{"compound": "a-Ga-Zn-O (cation ratio Ga:Zn = 2:1)", "system": "Zn atom (bonded to 5 O; to 4 O without the defect; 3.92 Å from the defect) at an O vacancy with one H 2.0 Å away (charge -1; as H on metal; the missing O was bonded to 2 Ga and 2 Zn; the metals nearest to the vacant site are Ga at 1.5 Å, Zn at 1.6 Å, Ga at 2.0 Å, Zn at 2.7 Å and Zn at 2.8 Å)", "method": "LAK on r²SCAN geometries", "remark": "such values missed their lab check; a learned potential made the glass; metals trap two of the electrons", "⁶⁷Zn quadrupolar coupling constant C_Q [MHz]": 25.8}